{"compound": "tetragonal magnesium scandium nitride (MgScN)", "space_group": "P4/nmm", "method": "DFT-r2SCAN", "density [g/cm³]": 3.15, "energy above competing phases [meV/atom]": 133, "cohesive energy [eV/atom]": 4.83, "states at Fermi level [per eV per atom]": 0.15}
{"compound": "orthorhombic Ba-Ag-Au compound Ba2AgAu6", "space_group": "Amm2", "method": "DFT-r2SCAN", "density [g/cm³]": 11.33, "energy above competing phases [meV/atom]": 39, "cohesive energy [eV/atom]": 3.60, "states at Fermi level [per eV per atom]": 0.28}
{"compound": "ScAlZrSe5", "space_group": "P-1", "method": "r²SCAN+rVV10", "density [g/cm³]": 4.67, "energy above competing phases [meV/atom]": 80, "cohesive energy [eV/atom]": 4.87}
{"compound": "tetragonal scandium indium sulfide (ScIn3S6)", "space_group": "I-4m2", "method": "r²SCAN+rVV10", "density [g/cm³]": 4.13, "energy above competing phases [meV/atom]": 16, "cohesive energy [eV/atom]": 4.18}
{"compound": "triclinic Zn2SnO3(CO3)", "space_group": "P1", "method": "r²SCAN+rVV10", "density [g/cm³]": 5.64, "energy above competing phases [meV/atom]": 69, "cohesive energy [eV/atom]": 4.83}
{"compound": "LaBi2ScO6", "space_group": "P21", "method": "r²SCAN+rVV10", "density [g/cm³]": 7.87, "energy above competing phases [meV/atom]": 37, "cohesive energy [eV/atom]": 5.65}
{"compound": "hexagonal lithium barium orthosilicate", "space_group": "P63cm", "method": "DFT-r2SCAN", "density [g/cm³]": 4.03, "energy above competing phases [meV/atom]": -5, "cohesive energy [eV/atom]": 5.52}
{"compound": "Ta2RuAu", "space_group": "P4/nmm", "method": "DFT-r2SCAN", "density [g/cm³]": 16.35, "energy above competing phases [meV/atom]": 48, "cohesive energy [eV/atom]": 6.65, "states at Fermi level [per eV per atom]": 0.59}
{"compound": "tetragonal copper osmium oxide (CuOsO3)", "space_group": "I4122", "method": "r²SCAN+U", "density [g/cm³]": 7.80, "energy above competing phases [meV/atom]": 196}
{"compound": "orthorhombic bismuth ruthenium oxide (BiRu2O5)", "space_group": "Pnma", "method": "r²SCAN+rVV10", "density [g/cm³]": 9.07, "energy above competing phases [meV/atom]": 72, "states at Fermi level [per eV per atom]": 0.30}
{"compound": "HfTcSb", "space_group": "I4/mmm", "method": "DFT-r2SCAN", "density [g/cm³]": 10.86, "cohesive energy [eV/atom]": 5.53, "states at Fermi level [per eV per atom]": 0.508}
{"compound": "triclinic FeScSb2O6", "space_group": "P-1", "method": "r²SCAN+U+rVV10", "density [g/cm³]": 5.00, "energy above competing phases [meV/atom]": 67}
{"compound": "orthorhombic indium gallium vanadium oxide (InGaV2O6)", "space_group": "Pna21", "method": "r²SCAN+U", "density [g/cm³]": 5.64, "energy above competing phases [meV/atom]": 18}
{"compound": "Li12MnO7", "space_group": "C2", "method": "r²SCAN+U", "density [g/cm³]": 2.40, "energy above competing phases [meV/atom]": 21}
{"compound": "triclinic chromium vanadium fluoride (CrVF7)", "space_group": "P-1", "method": "r²SCAN+U+rVV10", "density [g/cm³]": 3.52, "energy above competing phases [meV/atom]": 8}
{"compound": "Ta2O4(CO3)", "space_group": "P21/c", "method": "r²SCAN+rVV10", "density [g/cm³]": 7.15, "energy above competing phases [meV/atom]": -10, "cohesive energy [eV/atom]": 7.05}